1. a free-standing (001) film of 6 cation layers cut from monoclinic (P21/c) Hf0.5Zr0.5O2, Hf and Zr in alternate planes, with 2 × (O added as a peroxide) on each face per 27 Å² cell: HSE06 on r²SCAN+rVV10 geometries (remark: not checked against measurements; the k-mesh can miss a band edge) bulk-based electron affinity of the surface with the higher vacuum level 4.25 eV, electron affinity from the bulk CBM at the surface with the lower vacuum level 4.22 eV
2. free-standing (110) slab of tetragonal (P42/nmc) HfO2 with 6 cation layers, clean surfaces, (1×2) surface unit cell, relaxed under symmetry constraints, indices of the 3.6 × 3.6 × 5.2 Å bulk cell: HSE06 on r²SCAN+rVV10 geometries (remark: not checked against measurements; keeps its phase only while its symmetry is held; the k-mesh can miss a band edge) mean electron affinity χ of the two faces, referenced to the bulk conduction band minimum 3.07 eV